formula; symmetry; case; measured; functional; result
LaTaO4; P-4m2; -; -; PBE; "calculated density 8.300 g/cm3; mean NN distance 2.171 angstrom; lattice parameter a 3.643 angstrom; c-axis lattice parameter 5.785 angstrom; mean La-site bond distance (CN = 4) 2.301 angstrom"
Sr2HfNbO6; P4/mmm; -; -; PBEsol; "calculated density 6.743 g/cm3; mean NN distance 2.187 angstrom; lattice parameter a 4.056 angstrom; c-axis lattice parameter 8.123 angstrom; mean Hf-site bond distance (CN = 6) 2.037 angstrom"
Mo3Fe3In2; R-3m; -; -; PBEsol; "calculated density 9.786 g/cm3; mean NN distance 2.579 angstrom; lattice parameter a 4.360 angstrom; c-axis lattice parameter 21.18 angstrom; mean In-site bond distance (CN = 14) 2.850 angstrom"
CsCl-type CsAu; -; [001] axis strained uniaxially by +1.2%; unstrained CsAu (CsCl type, Pm-3m): density 7.065 g/cm³; PBE; "calculated density 6.516 g/cm3; mean NN distance 3.794 angstrom; minimum distance from Au to its nearest neighbors 3.794 angstrom; longest Au bond length in the first coordination shell 3.794 angstrom; strain averaged over the two transverse directions -0.285 %"